Computed values

formula; space group; functional; result
potassium ruthenium tantalum oxide (K2RuTaO6); P63/mmc; DFT-r2SCAN; "μ_0M_s 0.00 T; energy of the lowest non-ferromagnetic order relative to the ferromagnetic state -161 meV per magnetic atom"
CsAlTeS; C2; HSEsol; total magnetic moment per atom 0.0 μB/atom